Relaxed structures from a DFT study of Cu at the coincidence interface of Rh(111) with N-terminated wurtzite AlN(000-1)

They can include metastable forms and reference structures, such as a clean host or a free molecule. Learned potentials proposed many of the starting structures, and made any amorphous part.

A slab (Al36CuN36Rh83, net moment 10.1 μB), relaxed in r2SCAN with the first 30 atoms held:
156
Lattice="8.0621 4.6547 0 -8.0621 4.6547 0 0 0 36.51" pbc="T T F"
N -0.891 1.541 13.892
N -3.589 3.099 13.892
N 1.785 3.099 13.892
N -6.266 4.657 13.892
N -0.891 4.657 13.892
N 4.484 4.657 13.892
N -3.578 6.196 13.892
N 1.796 6.196 13.892
N -0.902 7.754 13.892
Al -2.676 1.566 14.522
Al 2.699 1.566 14.522
Al -0.02 3.099 14.522
Al 5.354 3.098 14.522
Al -2.675 4.632 14.522
Al 2.699 4.632 14.522
Al 0.012 6.221 14.522
Al 2.667 7.753 14.522
Al 0.012 9.287 14.522
Rh -0.451 0.773 16.915
Rh -4.474 3.101 16.915
Rh -1.79 3.099 16.866
Rh 0.9 3.101 16.915
Rh 3.584 3.099 16.866
Rh -5.821 5.422 16.915
Rh -3.138 5.429 16.915
Rh -0.447 5.422 16.915
Rh 2.237 5.428 16.915
Rh 4.928 5.422 16.915
Rh -1.787 7.756 16.915
Rh 0.897 7.754 16.866
N 0.001 3.099 6.497
N -2.686 7.754 6.498
N 2.689 7.754 6.498
N -2.686 4.651 6.665
N 2.689 4.651 6.665
N -5.373 6.202 6.665
N 0.002 6.202 6.665
N 5.376 6.202 6.665
N 0.001 9.305 6.665
Al -0.857 1.613 6.997
Al -3.656 3.099 6.997
Al 1.718 3.099 6.997
Al -6.232 4.586 6.997
Al -0.857 4.586 6.997
Al 4.517 4.586 6.997
Al -3.544 6.267 6.997
Al 1.831 6.267 6.997
Al -0.969 7.754 6.997
N -0.9 1.537 8.941
N -3.571 3.099 8.941
N 1.804 3.099 8.941
N -6.275 4.661 8.941
N -0.9 4.661 8.941
N 4.475 4.661 8.942
N -3.587 6.192 8.941
N 1.787 6.192 8.942
N -0.884 7.754 8.941
Al 0.001 3.099 9.47
Al -2.686 4.65 9.5
Al 2.689 4.65 9.5
Al -5.373 6.203 9.5
Al 0.001 6.203 9.5
Al 5.376 6.203 9.5
Al -2.687 7.754 9.471
Al 2.688 7.754 9.471
Al 0.001 9.305 9.5
N 0 3.099 11.398
N -2.685 4.649 11.414
N 2.689 4.649 11.414
N -5.373 6.203 11.414
N 0.002 6.204 11.414
N 5.377 6.204 11.414
N -2.688 7.754 11.399
N 2.687 7.754 11.399
N 0.002 9.304 11.414
Al -0.893 1.547 11.974
Al -3.586 3.099 11.974
Al 1.788 3.099 11.974
Al -6.267 4.651 11.974
Al -0.892 4.651 11.974
Al 4.482 4.651 11.974
Al -3.58 6.201 11.974
Al 1.795 6.202 11.974
Al -0.899 7.754 11.974
Rh -3.125 2.305 19.094
Rh -0.442 2.34 19.094
Rh 2.25 2.305 19.091
Rh -7.188 4.647 19.094
Rh -4.48 4.649 19.106
Rh -1.814 4.647 19.094
Rh 0.894 4.648 19.105
Rh 3.561 4.646 19.092
Rh 6.268 4.648 19.106
Rh -3.13 6.995 19.092
Rh -0.438 6.96 19.094
Rh 2.245 6.995 19.094
Rh -1.787 1.545 21.281
Rh 0.891 1.545 21.277
Rh -5.83 3.879 21.281
Rh -3.141 3.865 21.281
Rh -0.455 3.878 21.281
Rh 2.234 3.865 21.281
Rh 4.919 3.879 21.281
Rh -4.474 6.2 21.281
Rh -1.794 6.199 21.277
Rh 0.901 6.2 21.281
Rh 3.58 6.202 21.277
Rh -0.454 8.52 21.281
Rh -0.455 0.767 23.484
Rh -4.482 3.099 23.484
Rh -1.795 3.096 23.477
Rh 0.893 3.094 23.476
Rh 3.58 3.096 23.482
Rh -5.828 5.424 23.475
Rh -3.138 5.425 23.476
Rh -0.449 5.422 23.484
Rh 2.237 5.425 23.476
Rh 4.921 5.424 23.475
Rh -1.795 7.749 23.475
Rh 0.892 7.751 23.477
Rh -3.137 2.318 25.683
Rh -0.451 2.323 25.684
Rh 2.235 2.32 25.682
Rh -7.166 4.647 25.684
Rh -4.483 4.644 25.676
Rh -1.798 4.647 25.684
Rh 0.889 4.649 25.676
Rh 3.58 4.648 25.683
Rh 6.27 4.65 25.675
Rh -3.138 6.974 25.682
Rh -0.453 6.979 25.683
Rh 2.233 6.972 25.684
Rh -1.794 1.54 27.861
Rh 0.896 1.547 27.862
Rh -5.821 3.871 27.862
Rh -3.144 3.871 27.861
Rh -0.449 3.875 27.862
Rh 2.246 3.865 27.863
Rh 4.912 3.865 27.862
Rh -4.484 6.212 27.863
Rh -1.8 6.201 27.862
Rh 0.888 6.195 27.861
Rh 3.579 6.194 27.862
Rh -0.455 8.53 27.861
Rh -0.456 0.766 30.015
Rh -4.486 3.096 30.016
Rh -1.798 3.094 30.017
Rh 0.894 3.09 30.009
Rh -5.829 5.428 30.008
Rh -3.142 5.425 30.008
Rh -0.454 5.42 30.015
Rh 2.236 5.42 30.008
Rh 4.916 5.418 30.008
Rh -1.804 7.747 30.009
Rh 0.889 7.749 30.017
Cu 3.576 3.094 30.054

A slab (Al36CuN36Rh83, net moment 1 μB), relaxed in r2SCAN with the first 30 atoms held:
156
Lattice="8.0621 4.6547 0 -8.0621 4.6547 0 0 0 36.51" pbc="T T F"
N -0.891 1.541 13.892
N -3.589 3.099 13.892
N 1.785 3.099 13.892
N -6.266 4.657 13.892
N -0.891 4.657 13.892
N 4.484 4.657 13.892
N -3.578 6.196 13.892
N 1.796 6.196 13.892
N -0.902 7.754 13.892
Al -2.676 1.566 14.522
Al 2.699 1.566 14.522
Al -0.02 3.099 14.522
Al 5.354 3.098 14.522
Al -2.675 4.632 14.522
Al 2.699 4.632 14.522
Al 0.012 6.221 14.522
Al 2.667 7.753 14.522
Al 0.012 9.287 14.522
Rh -0.451 0.773 16.915
Rh -4.474 3.101 16.915
Rh -1.79 3.099 16.866
Rh 0.9 3.101 16.915
Rh 3.584 3.099 16.866
Rh -5.821 5.422 16.915
Rh -3.138 5.429 16.915
Rh -0.447 5.422 16.915
Rh 2.237 5.428 16.915
Rh 4.928 5.422 16.915
Rh -1.787 7.756 16.915
Rh 0.897 7.754 16.866
Cu 3.477 3.099 5.288
N 5.329 3.099 6.447
N 2.734 1.632 6.467
N -5.36 3.099 6.495
N 2.734 4.566 6.467
N 0.004 3.099 6.559
N -8.049 4.656 6.63
N 0.014 6.198 6.63
N -2.679 4.654 6.7
N 5.383 6.199 6.7
Al -6.184 4.669 6.882
Al 1.878 6.184 6.882
Al -0.851 1.608 7.025
Al -3.644 3.099 7.011
Al -0.851 4.591 7.025
Al -0.968 7.754 6.952
Al 1.728 3.099 7.069
Al 4.486 4.618 7.076
Al -3.576 6.235 7.076
N -6.269 4.675 8.88
N 1.793 6.178 8.88
N -0.895 7.754 8.901
N -0.904 1.535 8.96
N -3.57 3.099 8.95
N 1.792 3.099 8.986
N -0.904 4.664 8.96
N 4.483 4.651 8.979
N -3.579 6.202 8.979
Al 2.671 7.754 9.42
Al 2.681 1.548 9.501
Al -0.003 3.099 9.488
Al -8.048 4.646 9.473
Al -2.685 4.65 9.519
Al 2.681 4.65 9.501
Al 0.014 6.207 9.473
Al 5.377 6.203 9.519
Al -2.677 7.754 9.511
N -2.686 1.55 11.426
N -0.006 3.099 11.412
N -2.686 4.648 11.426
N 2.688 4.654 11.418
N -5.374 6.199 11.418
N 0.005 6.208 11.399
N -2.681 7.754 11.42
N 2.681 7.754 11.374
N 0.005 9.3 11.399
Al -0.891 1.543 11.972
Al -3.594 3.099 11.97
Al 1.787 3.099 11.969
Al -6.267 4.647 11.969
Al -0.891 4.655 11.972
Al 4.48 4.653 11.977
Al -3.582 6.199 11.977
Al 1.795 6.206 11.969
Al -0.89 7.754 11.977
Rh -3.124 2.305 19.094
Rh -0.441 2.341 19.094
Rh 2.251 2.306 19.091
Rh -7.187 4.647 19.094
Rh -4.48 4.649 19.105
Rh -1.813 4.647 19.094
Rh 0.895 4.649 19.105
Rh 3.562 4.646 19.092
Rh 6.269 4.649 19.105
Rh -3.13 6.996 19.092
Rh -0.437 6.96 19.094
Rh 2.246 6.995 19.094
Rh -1.787 1.545 21.281
Rh 0.89 1.544 21.277
Rh -5.83 3.88 21.281
Rh -3.141 3.866 21.281
Rh -0.454 3.879 21.281
Rh 2.234 3.865 21.278
Rh 4.919 3.879 21.278
Rh -4.473 6.201 21.278
Rh -1.792 6.198 21.278
Rh 0.902 6.2 21.281
Rh 3.58 6.204 21.278
Rh -0.454 8.52 21.281
Rh -0.455 0.767 23.485
Rh -4.482 3.1 23.486
Rh -1.795 3.096 23.475
Rh 0.895 3.095 23.474
Rh 3.58 3.096 23.482
Rh -5.827 5.426 23.474
Rh -3.139 5.427 23.474
Rh -0.448 5.421 23.486
Rh 2.238 5.423 23.474
Rh 4.92 5.422 23.474
Rh -1.796 7.749 23.474
Rh 0.892 7.751 23.476
Rh -3.136 2.318 25.682
Rh -0.45 2.324 25.683
Rh 2.239 2.323 25.683
Rh -7.165 4.647 25.683
Rh -4.483 4.647 25.674
Rh -1.798 4.647 25.683
Rh 0.891 4.648 25.674
Rh 3.581 4.646 25.683
Rh 6.269 4.649 25.674
Rh -3.14 6.976 25.683
Rh -0.453 6.98 25.682
Rh 2.234 6.972 25.683
Rh -1.792 1.538 27.854
Rh 0.904 1.551 27.855
Rh -5.818 3.87 27.855
Rh -3.147 3.871 27.854
Rh -0.448 3.879 27.855
Rh 2.265 3.855 27.894
Rh 4.894 3.854 27.894
Rh -4.484 6.233 27.894
Rh -1.807 6.206 27.856
Rh 0.886 6.193 27.854
Rh 3.579 6.185 27.856
Rh -0.455 8.534 27.855
Rh -0.452 0.768 30.009
Rh -4.485 3.094 30.01
Rh -1.797 3.096 30.014
Rh 0.886 3.097 29.986
Rh -5.829 5.418 29.985
Rh -3.14 5.415 29.986
Rh -0.455 5.423 30.01
Rh 2.228 5.426 29.985
Rh 4.928 5.425 29.985
Rh 0.891 7.749 30.014
Rh -1.791 7.754 29.985

A slab (Al36CuN36Rh83, net moment 5.9 μB), relaxed in r2SCAN with the first 30 atoms held:
156
Lattice="8.0621 4.6547 0 -8.0621 4.6547 0 0 0 36.51" pbc="T T F"
N -0.891 1.541 13.892
N -3.589 3.099 13.892
N 1.785 3.099 13.892
N -6.266 4.657 13.892
N -0.891 4.657 13.892
N 4.484 4.657 13.892
N -3.578 6.196 13.892
N 1.796 6.196 13.892
N -0.902 7.754 13.892
Al -2.676 1.566 14.522
Al 2.699 1.566 14.522
Al -0.02 3.099 14.522
Al 5.354 3.098 14.522
Al -2.675 4.632 14.522
Al 2.699 4.632 14.522
Al 0.012 6.221 14.522
Al 2.667 7.753 14.522
Al 0.012 9.287 14.522
Rh -0.451 0.773 16.915
Rh -4.474 3.101 16.915
Rh -1.79 3.099 16.866
Rh 0.9 3.101 16.915
Rh 3.584 3.099 16.866
Rh -5.821 5.422 16.915
Rh -3.138 5.429 16.915
Rh -0.447 5.422 16.915
Rh 2.237 5.428 16.915
Rh 4.928 5.422 16.915
Rh -1.787 7.756 16.915
Rh 0.897 7.754 16.866
N 0.001 3.099 6.497
N -2.686 7.754 6.497
N 2.688 7.754 6.497
N -2.686 4.651 6.665
N 2.689 4.65 6.665
N -5.373 6.202 6.666
N 0.001 6.202 6.665
N 5.376 6.202 6.666
N 0.001 9.305 6.666
Al -0.857 1.613 6.997
Al -3.658 3.099 6.997
Al 1.717 3.099 6.997
Al -6.231 4.585 6.997
Al -0.857 4.585 6.996
Al 4.518 4.585 6.997
Al -3.544 6.267 6.997
Al 1.83 6.267 6.996
Al -0.97 7.754 6.997
N -0.9 1.537 8.941
N -3.571 3.099 8.941
N 1.804 3.099 8.942
N -6.275 4.661 8.942
N -0.9 4.661 8.941
N 4.474 4.661 8.941
N -3.588 6.192 8.941
N 1.787 6.192 8.941
N -0.883 7.754 8.941
Al 0.001 3.099 9.471
Al -2.686 4.65 9.5
Al 2.689 4.65 9.5
Al -5.373 6.203 9.5
Al 0.001 6.203 9.5
Al 5.376 6.203 9.5
Al -2.687 7.754 9.47
Al 2.688 7.754 9.47
Al 0.002 9.305 9.5
N 0 3.099 11.399
N -2.685 4.649 11.414
N 2.689 4.649 11.414
N -5.373 6.203 11.414
N 0.002 6.204 11.414
N 5.377 6.204 11.414
N -2.688 7.754 11.398
N 2.687 7.754 11.398
N 0.002 9.304 11.414
Al -0.892 1.547 11.974
Al -3.586 3.099 11.974
Al 1.788 3.099 11.974
Al -6.267 4.651 11.974
Al -0.893 4.651 11.975
Al 4.482 4.651 11.974
Al -3.58 6.201 11.974
Al 1.795 6.202 11.974
Al -0.899 7.754 11.974
Rh -3.124 2.305 19.092
Rh -0.442 2.341 19.093
Rh 2.25 2.305 19.092
Rh -7.188 4.646 19.093
Rh -4.48 4.649 19.105
Rh -1.813 4.646 19.093
Rh 0.894 4.649 19.105
Rh 3.561 4.647 19.093
Rh 6.269 4.648 19.105
Rh -3.13 6.995 19.093
Rh -0.437 6.961 19.092
Rh 2.246 6.995 19.093
Rh -1.788 1.545 21.278
Rh 0.894 1.545 21.273
Rh -5.829 3.879 21.28
Rh -3.142 3.864 21.278
Rh -0.455 3.879 21.281
Rh 2.235 3.864 21.278
Rh 4.92 3.879 21.28
Rh -4.469 6.198 21.287
Rh -1.794 6.202 21.273
Rh 0.901 6.202 21.278
Rh 3.575 6.198 21.282
Rh -0.454 8.526 21.288
Rh -0.452 0.77 23.479
Rh -4.48 3.099 23.477
Rh -1.793 3.097 23.476
Rh 0.891 3.097 23.475
Rh 3.578 3.099 23.477
Rh -5.83 5.425 23.476
Rh -3.138 5.424 23.479
Rh -0.452 5.422 23.475
Rh 2.236 5.425 23.478
Rh 4.925 5.424 23.477
Rh -1.796 7.748 23.477
Rh 0.893 7.748 23.477
Rh -3.133 2.325 25.685
Rh -0.451 2.317 25.675
Rh 2.229 2.325 25.685
Rh -7.17 4.645 25.684
Rh -1.797 4.65 25.676
Rh 6.268 4.645 25.684
Rh -4.485 4.65 25.684
Rh 0.895 4.65 25.675
Rh 3.582 4.65 25.684
Rh -3.142 6.976 25.683
Rh -0.452 6.968 25.685
Rh 2.239 6.976 25.684
Cu -0.451 3.872 27.82
Rh -1.786 1.558 27.858
Rh 0.882 1.558 27.859
Rh -5.826 3.872 27.86
Rh -3.123 3.875 27.858
Rh 2.22 3.875 27.858
Rh 4.923 3.871 27.86
Rh -4.487 6.202 27.858
Rh -1.79 6.185 27.86
Rh 0.885 6.185 27.858
Rh 3.583 6.202 27.859
Rh -0.452 8.524 27.858
Rh -0.454 0.768 29.999
Rh -4.481 3.097 30.007
Rh -1.785 3.102 29.981
Rh 0.877 3.103 29.982
Rh 3.573 3.097 30.006
Rh -5.831 5.425 30.006
Rh -3.141 5.422 29.999
Rh -0.453 5.407 29.981
Rh 2.234 5.423 30
Rh 4.924 5.425 30.006
Rh -1.797 7.747 30.007
Rh 0.889 7.746 30.006
